We ran PET-OMat-S (machine-learned potential) on CoPtNi2 (space group I-4m2) and found that its ΔHf is -0.08 eV per atom.
We ran DFT-r2SCAN on B2 CoFe (space group Pm-3m) and found that its ΔHf is -0.23 eV per atom.
We ran PET-MAD-S 1.6 (machine-learned potential) on Mg4Pd3In (space group P4/mmm) (ε_[001] = -2.4%, uniaxial) and found that its V/N is 17.0 A^3/atom.
When TiSi2O6 (space group C2) (+2.4% uniaxial strain along [010]) is calculated with DFT-r2SCAN, the V/N is 14.7 A^3/atom.
When Ca2MgTe3 (space group Immm) is calculated with WC (remark: doubtful), the average electron effective mass is 0.36 mₑ.
We ran vdW-DF2 on Cs2NaFeBr6 (space group Fm-3m) (remark: not the ground state; doubtful) and found that its average electron effective mass is 3.05 mₑ.
When C14H16N2O6 (space group P-1) (at 4 GPa) is calculated with r2SCAN+D3(BJ), the frequency of the lowest Γ-point optical mode (negative values denote imaginary frequencies) is 81.84 cm⁻¹.
When C10H10F6ClN2P (space group C2/m) is calculated with r2SCAN+rVV10 (remark: doubtful), the average electron effective mass is 3.25 mₑ.
We ran DFT-PBEsol on CrNi6Sn (space group P4/mmm) (ε_[001] = -1%, uniaxial) and found that its mean lateral strain ε_lat is 0.372 %.
When Pt2Zr2O (space group P4/mmm) is calculated with SevenNet-0 (machine-learned potential), the frequency of the lowest Γ-point optical mode (negative values denote imaginary frequencies) is -286.6 cm⁻¹.
We ran BEEF-vdW on CoGeF4 (space group C2/c) (pressure: 3 GPa) and found that its magnetic moment is 0.50 μ_B/atom.
We ran DFT-r2SCAN on Ba3Ca3CdAu4 (space group Cm) and found that its V/N is 31.8 A^3/atom.
We ran WC on Hg3BiI3 (space group Pm) (ε_[010] = -3%, uniaxial) and found that its strain energy per atom is 2.008 meV atom⁻¹ and its σ (uniaxial, tension positive) is -0.538 GPa.
We ran DFT (LDA) on In2Ga2Te3S (space group Cmcm) (remark: doubtful: it includes the strain energy of another functional's geometry) and found that its ΔHf is -0.33 eV per atom.
We ran DFT-PBEsol on TiSb3P (space group Pm) and found that its density of electronic states g(E) within roughly 0.2 eV on either side of the Fermi level is 0.657 states/eV per atom.
We ran DFT-r2SCAN on pyrochlore indium disilicate ([001], [110] shear strain component = +5.4%) and found that its calculated Eg is 2.68 eV.
When ZrNbN (space group P4/nmm) is calculated with DFT-PBEsol, the density of electronic states g(E) within roughly 0.2 eV on either side of the Fermi level is 0.450 states/eV per atom, the shear modulus (VRH average) is 101.9 GPa, the isotropic Young's modulus in the Voigt–Reuss–Hill (VRH) scheme is 264.1 GPa, the second-order elastic constant C11 is 315.7 GPa, the second-order elastic constant C12 is 176.0 GPa and the second-order elastic constant C13 is 138.8 GPa.
When Zr2TiSe3Te3 (space group P3m1) (at 3 GPa) is calculated with PBEsol+DMFT, the max. long-lived d moment (PM state) is 0.061 μ_B, the largest equal-time local magnetic moment of any d shell is 1.539 μ_B and the quasiparticle mass enhancement factor m*/mb is 1.058.
When ZrTiSnS6 (space group R3) is calculated with HSE06+D3, the cell length a is 6.196 angstrom, the c-axis length is 18.04 angstrom, the density is 3.739 g/cc and the ⟨dNN⟩ is 2.461 angstrom.
When BaSrCu2S2F2 (space group P4mm) is calculated with DFT-r2SCAN, the frequency of the lowest Γ-point optical mode (negative values denote imaginary frequencies) is 69.22 cm⁻¹.
We ran DFT-r2SCAN on Na2TlPO4 (space group I-42m) and found that its average electron effective mass is 0.67 mₑ.
When C10H15N3O8 (space group P1) is calculated with HSE06+D3 (remark: doubtful), the average electron effective mass is 5.81 mₑ.
When SnC2N2Se2 (space group P-1) (at 1 GPa) is calculated with r2SCAN+rVV10, the longest Sn–X distance (X = first-shell neighbor) is 2.294 angstrom and the ΔV/V0 is -5.382 %.
We ran r2SCAN+rVV10 on TaNb2Si6 (space group C222) and found that its density of electronic states g(E) within roughly 0.4 eV on either side of the Fermi level is 0.295 states/eV per atom.